Computed values

rubidium cadmium fluoride in #221, (110)-plane biaxial strain: -0.75%
functional: RPBE
CBM effective mass: 0.45 m_0

AuSbS2 in C2/m, at 4 GPa
functional: PBE+D3(BJ)
remark: doubtful
volume: 19.2 Å³/atom

Sn3GeSi2N8 in #6, (001)-plane biaxial strain: +3%
functional: revTPSS
theoretical band-gap energy: 1.25 eV

Sc2TaNbO8 in #82, (001)-plane biaxial strain: -1%
functional: r2SCAN
hole effective mass (harmonic mean over directions): 1.740 m_0
strain energy: 3.160 meV atom⁻¹
mean in-plane stress (negative in compression): -4.753 GPa

CuMnRh2F12 in #2
functional: AM05
remark: not the ground state; doubtful: it includes the strain energy of another functional's geometry
ΔEf: -1.71 eV/atom

W3Mo2 in #12, (001)-plane biaxial strain: +0.8%
functional: r2SCAN
lattice constant a: 10.09 angstrom
unit-cell edge length b: 3.190 angstrom
c-axis lattice parameter: 7.093 angstrom
density ρ: 15.41 g/cm³
average nearest-neighbour interatomic distance: 2.741 angstrom
shortest W–neighbor distance in the first coordination shell: 2.740 angstrom

perovskite gadolinium scandate
functional: PBE+U
net magnetization: 1.40 μB per atom

orthorhombic magnesium metasilicate perovskite, +1.5% strain along [100], no Poisson relaxation
functional: mBJ
theoretical band-gap energy: 6.97 eV
measured: unstrained MgSiO3 (enstatite, Pbca): band gap = 8.8 eV (300 K, normal-incidence specular reflectance)